HSE06 (relaxed in HSE06) + transition-state theory with r2SCAN prefactors predicts that interstitial H in non-crystalline Ga-Zn oxide of metal ratio Ga:Zn = 1:2 (structure 4, 156 atoms per cell) (remark: a learned potential made the glass; the activation energy is too high, to judge by measurements) has an activation energy E_a for diffusion of the defect with charge +1 between 100 and 400 °C of 1.31 eV and a log10 D_0 (cm²/s), q = +1, 100–400 °C of -1.3. DFT (r2SCAN) predicts that oxygen vacancy with incorporated hydrogen near the interface between amorphous SiO2 and the amorphous InGaZnO4 beneath it (in the amorphous SiO2, 1.6 Å away from interface 1) (remark: one site in one model; the passivant doesn't stay bonded at the defect; an unsure charge correction; not checked against measurements) has a hydrogen binding energy (positive when bound, relative to the free atom) for E_F at the top of the valence band of amorphous InGaZnO4 of 3.82 eV, an E_b(H) at E_F = midgap of a-InGaZnO4 (vs. free H atom, E_b > 0 means bound) of 3.07 eV and an energy gain on capture of a free H atom (positive if bound), Fermi level at the a-InGaZnO4 conduction band minimum of 2.31 eV. DFT (r2SCAN) predicts that an O atom (neighbours Zn at 1.82 Å (which has 3 O), Zn at 1.87 Å (3 O), Zn at 1.88 Å (4 O); 3.6 Å from the defect) at an O vacancy (charge +1; the missing O was bonded to 1 Ga and 3 Zn; nearest metals Zn at 1.7 Å, Zn at 1.9 Å, Zn at 2.2 Å, Zn at 2.9 Å and Ga at 2.9 Å) in a-InGaZnO (In:Ga:Zn = 1:3:6) (remark: not checked against measurements; a learned potential made the glass; this form is never the stable one in HSE06) has a ¹⁷O isotropic hyperfine coupling constant of -21.4 MHz, a ¹⁷O hyperfine principal value (smallest in magnitude) of -14.5 MHz, a ¹⁷O HFC tensor principal value of intermediate magnitude of -14.6 MHz and a ¹⁷O hyperfine principal value (largest in magnitude) of -34.9 MHz. ωB97X-D3(BJ) gives the reactant complex of the gas-phase oxidative addition Rh(acac)(cod) + HCl → RhH(acac)(cod)Cl (singlet; acac: acetylacetonate, cod: 1,5-cyclooctadiene) a d(Cl–H) for the bond broken by the reaction of 1.32 angstrom, a Cl-H Mayer bond order (bond broken by the reaction) of 0.90, a separation of the rhodium and chlorine atoms between which the reaction forms a bond of 4.41 angstrom, a Mayer bond order (MBO) of the Rh–Cl bond created during the reaction of 0.00, a separation of the rhodium and hydrogen atoms between which the reaction forms a bond of 3.25 angstrom and a Mayer bond order (MBO) of the Rh–H bond created during the reaction of 0.00. LAK on r2SCAN geometries predicts that an O atom (bonded to 1 In, 1 Ga and 1 Zn; 1.77 Å from the defect) at an O vacancy (charge +2; the missing O was bonded to 2 Ga and 1 Zn; nearest metals Zn at 2.1 Å, Ga at 2.3 Å, Ga at 2.8 Å, Zn at 3.1 Å and In at 3.1 Å) in a-InGaZnO (In:Ga:Zn = 2:1:2) (remark: such values missed their lab check; a learned potential made the glass) has a ¹⁷O quadrupole coupling constant (C_Q) of 4.82 MHz. a collision-limit estimate on PBE0-D3(BJ) predicts that the gas-phase reaction B(NMe2)2(OiPr) → B(NMe2)(OiPr) + NMe2 (remark: not checked against measurements) has a maximum possible log10 k∞ at 200 °C, k∞ in s⁻¹ of -26.7, a maximum possible log10 k∞ at 300 °C, k∞ in s⁻¹ of -18.4 and a maximum possible log10 k∞ at 400 °C, k∞ in s⁻¹ of -12.6. scalar-relativistic CCSD(T) predicts that an isolated pair of neutral Ne and S atoms (lowest electronic state found, relative to the separate atoms) (remark: not checked against measurements) has an interatomic potential at 0.35 Å of 1056.1 eV, an interatomic potential at 0.4 Å of 768.4 eV, an interatomic potential at 0.45 Å of 581.9 eV, an interatomic potential at 0.5 Å of 453.8 eV, an interatomic potential at 0.6 Å of 264.4 eV and an interatomic potential at 0.7 Å of 150.0 eV. a collision-limit estimate on ωB97M(2)//PBE0-D3(BJ) gives the gas-phase reaction Co(CO)2(NO)(PEt3) → Co(CO)2(NO) + PEt3 (remark: not checked against measurements; the functionals disagree widely; far from the other functionals) a maximum possible log10 k∞ at 200 °C, k∞ in s⁻¹ of -14.5, a maximum possible log10 k∞ at 300 °C, k∞ in s⁻¹ of -8.4 and a maximum possible log10 k∞ at 400 °C, k∞ in s⁻¹ of -4.2. HSE06-D3(BJ)//r2SCAN+rVV10 predicts that the reaction Hf(OCH3)* + F* + CH3OH(g) → Hf(OCH3)2* + HF(g) at a top Hf atom (originally bonded to 6 F) on a-HfF4 (1.39 nm² surface cell) (remark: not checked against measurements; one site of one small amorphous model) has an energy of reaction for ligand uptake of 0.07 eV. rev-vdW-DF2//r2SCAN+rVV10 predicts that the etch step *ReO2 + *O → ReO3(g) (the Re is an adatom, and takes O from the terrace) on Re(0001) whose terrace holds 1.0 O atoms per nm² (1.05 nm² surface cell) (remark: not checked against measurements; a higher saddle may lie on the way) has a barrier height of 1.20 eV and a reverse barrier from the adsorbed products of 0.50 eV. scalar-relativistic r2SCAN gives the manganese–rubidium neutral-atom pair in isolation (lowest state found, positive when the dipole vector (− to +) points toward Rb) a net electric dipole at a pair distance of 1.2 Å of -0.53 D, a net electric dipole at a pair distance of 1.3 Å of -0.26 D, a net electric dipole at a pair distance of 1.4 Å of 0.05 D, a net electric dipole at a pair distance of 1.5 Å of 0.94 D, a net electric dipole at a pair distance of 1.6 Å of 1.89 D and a net electric dipole at a pair distance of 1.8 Å of 5.33 D. RPBE//r2SCAN+rVV10 predicts that the reaction GeH4(g) → GeH3* + H* (dissociative adsorption; GeH3 goes to the Ge atom and H to the Si atom) at the two atoms of one dimer (bare Si and bare Ge) on otherwise H-covered Si(001)-2×1 (2.36 nm² cell) (remark: r2SCAN+rVV10 missed its lab check on barriers) has a surface reaction barrier from the adsorbed reactant, E_act of 0.43 eV, a ΔE‡ measured from the infinitely separated reactants of 0.43 eV and a reverse barrier of 2.03 eV. transition-state theory on optB88-vdW//r2SCAN+rVV10 gives HfCl4 adsorbed on a full inhibitor layer of ethanethiol (bound by EtSH → C2H5S* + ½ H2; 6.1 per nm²), less one molecule per cell, on clean Cu(111) surface (1.48 nm² slab cell, gas phase at 10 Pa) (remark: not checked against measurements; the inhibitors move aside, over an unknown barrier; with estimated vibrations) a log10 of the equilibrium fractional coverage of the molecular (non-dissociated) precursor state at 250 °C, ignoring its reactions of -2.8. PBE0-D4//rev-vdW-DF2 predicts that solid Nb(acac)(OMe)3Cl (orthorhombic molecular crystal in Pbca with 8 formula units in the unit cell) (remark: the same calculation in rev-vdW-DF2 missed its lab check on differences between like compounds) has a magnitude of the static lattice energy (vibrations neglected) of 110.7 kJ mol⁻¹, a molar enthalpy of sublimation at T = 298 K, taken as the electronic sublimation energy minus 2RT of 105.8 kJ mol⁻¹ and a van der Waals (D4) contribution to the static-lattice sublimation energy of 101.8 kJ mol⁻¹. hybrid DFT (HSE06) predicts that substitutional H_O in the O-enriched (+5.6 O/nm²) Mo(110)/m-HfO2(010)/Mo(110) junction (monoclinic HfO2 region, 9.8 Å away from the last atomic plane of the electrode at interface 1, bonded to 3×Hf, 9.4×10¹³ cm⁻²) (remark: one site in one model; not checked against measurements) has an E_f at the electrode's E_F (H2 and O2 molecule references) of 5.10 eV. r2SCAN+rVV10 gives a full inhibitor layer of (diethylamino)trimethylsilane (bound by SiMe3(NEt2) + H* → SiC3H9* + C4H11N) on amorphous SiO2 with 4.1×10¹⁴ OH/cm² (in-plane cell area 1.45 nm², areal density of 2.8 molecules/nm²) (remark: one patch of a glass that a learned potential made; the slab has a lower form) a highest occupied state of the slab referenced to the vacuum level of -6.93 eV and an E_CBM − E_vac of the slab of -1.23 eV. r2SCAN+rVV10 gives polar orthorhombic (Pca21) Hf0.5Zr0.5O2 with Ca on 3.12% of the cation sites and compensating vacancies on 1.56% of the O sites ((001) film at +3% biaxial strain, one quasi-random Zr16Hf15CaO63 cell, single domain, axis 1 the long one and 3 along the polarization as counted from fluorite) (remark: not checked against measurements) a piezoelectric stress coefficient e33 of -2.45 C/m2, a piezoelectric stress coefficient e31 of -3.93 C/m2, a piezoelectric stress coefficient e32 of -2.39 C/m2, a piezoelectric stress coefficient e15 of -0.74 C/m2 and a piezoelectric stress coefficient e24 of 0.29 C/m2. scalar-relativistic r2SCAN predicts that an isolated pair of neutral B and N atoms (lowest electronic state found) has a highest occupied orbital eigenvalue ε_H at 0.25 Å of -3.75 eV, a highest occupied orbital eigenvalue ε_H at 0.3 Å of -4.14 eV, a highest occupied orbital eigenvalue ε_H at 0.35 Å of -4.53 eV, a highest occupied orbital eigenvalue ε_H at 0.4 Å of -4.87 eV, a highest occupied orbital eigenvalue ε_H at 0.45 Å of -5.16 eV and a highest occupied orbital eigenvalue ε_H at 0.5 Å of -5.40 eV. DFT (r2SCAN) predicts that polar orthorhombic (Pca21) Hf0.5Zr0.5O2 with C on 12.5% of the cation sites (stress-free, one quasi-random Hf14Zr14C4O64 cell) (remark: not checked against measurements; uncertain, as one strain is very soft) has a B_H of 165 GPa and an arithmetic mean of the Voigt and Reuss shear moduli of 75 GPa. LC-ωPBE-D3(BJ)/SMD//B3LYP-D4 with no outer waters gives the aqueous equilibrium [MoO3(OH)]⁻ + C3H6O3 ⇌ [MoO2(C3H4O3)(OH)(H2O)]⁻ (ligand, in any protonation state: L-lactate) (remark: not checked against measurements, and ωB97M-V/SMD's mean absolute error on binding constants is 8.1 log units) a log K value for the reaction at 25 °C of 1.5. rev-vdW-DF2 predicts that the reaction MoH2Cp2* → MoH2(Cp)* + (Cp)* on Mo(110) precovered with 1.7 (Cp) per nm² (surface cell area 1.75 nm²) (remark: this method missed its lab check on clean surfaces' barriers; the barrier may be far too high, as the path may not begin at the reactant's lowest pose; the clean surface was searched harder than the layer; the clean surface's value is doubtful) has a change in transition-state energy from the clean surface, with both energies relative to the gas of 1.18 eV. r2SCAN+rVV10 gives a P atom (bonded to 3 Cl, and to Ru of the surface) of intact adsorbed PCl3 on bare RuAl(110) (coverage 1.00 per nm²) (remark: at best metastable, as a reacted form is lower) a smallest bonded P–Cl distance of 2.07 angstrom, a largest bonded P–Cl distance of 2.25 angstrom, a d(P–Ru_surf) of 2.14 angstrom and a height along the surface normal, measured from the adsorbate-free slab's topmost heavy atom of 2.2 angstrom. rev-vdW-DF2 predicts that the surface dissociation step C2H6(ad) → 2 CH3(ad) on iridium(211) has a C···C distance in the TS, breaking bond of 1.95 angstrom, a ν_imag of the transition state (magnitude, slab frozen) of 667 cm-1, a transition-state net Bader charge of the adsorbate of 0.06 e and a zero-point energy contribution to the forward activation barrier of -0.09 eV. transition-state theory on HSE06-D3(BJ)//r2SCAN+rVV10 gives the reaction SiH2Cl2(g) → SiHCl2* + H* (dissociative adsorption) at the two atoms of one dimer (bare Si and bare Si) on clean Si(001)-(2×1) with one top-layer C neighbour that is not bonded to the reaction site, at the nearest like site (2.36 nm² surface cell) (remark: r2SCAN+rVV10 missed its lab check on barriers) a log10 k_ads→TS (k in s⁻¹) at 800 °C of 10.8 and a log10 k_ads→TS (k in s⁻¹) at 1000 °C of 10.9.